Computed values

Calculations on an O atom (bonded to 2 In, 1 Ga and 1 Zn; to 1 In, 1 Ga and 1 Zn without the defect; 3.86 Å from the defect) at an O vacancy (charge +2; the missing O was bonded to 1 In, 1 Ga and 1 Zn; nearest metals In at 2.2 Å, Ga at 2.5 Å, Zn at 2.7 Å, Zn at 2.7 Å and In at 3.5 Å) in a-InGaZnO (In:Ga:Zn = 3:2:1) with r²SCAN (remark: not checked against measurements; a learned potential made the glass; without the cell's charged background, about 0.2 eV higher per unit of positive charge; with the core hole its sign may differ) yield an initial-state chemical shift of the O 1s binding energy from its mean in the defect-free film of -0.04 eV and an initial-state ΔBE(O 1s) vs. the same atom without the defect of 0.11 eV.
Calculations on an O atom (bonded to 3 Ga; 3.66 Å from the defect) at interstitial H (charge -1; as a hydroxyl; nearest metals Ga at 2.3 Å, Ga at 2.6 Å, Ga at 2.7 Å, Zn at 3.0 Å and Ga at 3.2 Å) in amorphous Ga-Zn oxide (Ga:Zn = 5:1) with r²SCAN (remark: not checked against measurements; a learned potential made the glass; metals trap two of the electrons; includes a lasting rearrangement of the glass; without the cell's charged background, about 0.2 eV higher per unit of positive charge; with the core hole its sign may differ) yield an initial-state chemical shift of the O 1s binding energy from its mean in the defect-free film of -0.23 eV and an initial-state ΔBE(O 1s) vs. the same atom without the defect of 0.26 eV.